First-principles data

Q: What does PET-OMat-S (machine-learned potential) give for CuAu3Ag2Zn8 (space group Pm) (remark: doubtful)?
A: The energy of mixing from Au2AgZn4 and Cu2AgZn4 in the R-3m structure is 5.122 meV/atom.